Computed values

PBEsol predicts that hexagonal WTaTiC3 [#174] has a cell volume per atom of 11 Å3/atom.